Simulation summary

## Mo5Cu (space group P4/mmm)
PBEsol results
300 K lattice-scattering resistivity in the basal plane: 44.95 μΩ·cm
phonon resistivity ρph parallel to c at T = 300 K: 34.00 μΩ·cm
dimensionless electron–phonon coupling λel-ph: 1.239
electron mean free path (EMFP) at 300 K: 3.098 nm

## AgAuSn (space group F-43m)
revTPSS results
DOS within ~0.2 eV of EF: 0.365 states/eV per atom
Fermi-surface average of vF: 11.34 10⁵ m/s

## Ba3Hf2O7 (space group I4/mmm), +0.75% biaxial strain in the (100) plane
LDA results
calculated direct band gap: 3.588 eV

## Ag2S3Mo3O16 (space group C2)
r2SCAN results
crystallographic density Dx: 4.189 g/cm3
average nearest-neighbor distance ⟨dNN⟩: 1.699 angstrom
unit-cell edge length a: 10.10 angstrom
b lattice parameter: 11.71 angstrom
cell length c: 7.295 angstrom
angle β between the conventional lattice vectors a and c: 128.2 degrees

## Cs2Te5 (space group C2/m)
r2SCAN results
remark: doubtful: differences from other cells or methods may come from unequal k-meshes, smearings or other settings
mean linear thermal expansivity at 300 K: 32.31 ppm/K
mean Gruneisen parameter ⟨γ⟩ (300 K): 1.371

## NbSi (space group P213)
HISS results
DOS within ~0.2 eV of EF: 0.274 states/eV per atom

## Ge7C (space group Amm2), +0.8% biaxial strain in the (001) plane
PET-MAD-S 1.6 (machine-learned potential) results
volume: 20.0 Å³ per atom

## Sc2Pd4ZnGa (space group P4/mmm)
MS0 results
DOS within ~0.2 eV of EF: 0.496 states/eV per atom

## Ca4MgCdPd4 (space group C2/m)
r2SCAN results
mean nearest-neighbour (NN) distance of magnesium for a coordination number of 4: 2.666 angstrom
mean nearest-neighbour (NN) distance of cadmium for a coordination number of 4: 2.744 angstrom

## Mg3MoP4 (space group Pmn21), +1% [100] uniaxial strain
PET-OMAD-S (machine-learned potential) results
elastic strain energy: 0.182 meV atom⁻¹
σ_uniaxial (tensile > 0): 0.236 GPa

## LiNbO3-type ZnGeO3 (space group R3c)
r2SCAN results
unit-cell edge length a: 5.016 angstrom
cell length c: 13.05 angstrom
crystallographic density Dx: 6.516 g/cm3
average nearest-neighbor distance ⟨dNN⟩: 1.892 angstrom

## K2HgTe (space group Fm-3m)
rMS-RPBEl results
electron band mass: 0.38 mₑ